First-principles data

An In-for-Ga substitution (site 2 of 2) in gallium aluminum arsenide Ga3AlAs4 [Pmm2, no. 25] (1 in every 12 substituted) was studied in PBEsol, where its unit cell dimension a equals 4.040 Å, its b-axis lattice constant equals 8.076 Å, its lattice parameter c equals 5.713 Å, its doped-site bond distance d_avg, averaged over the 4 nearest neighbours equals 2.596 Å and its ΔV_atom/V_atom equals 1.261 %.